Calculated properties

RPBE on rescaled PBEsol geometries gives adsorbed atomic F on the (111) surface of Co [Fm-3m] (unreconstructed, with the B step (close-packed, with a triangular microfacet), on the vicinal (332) surface with terraces 11.3 Å wide, one F per 7.3 Å of step, with F in the terrace's middle, in an hcp hollow, bonded to 3 Co of the terrace) a F magnetic moment of 0.1 μ_B.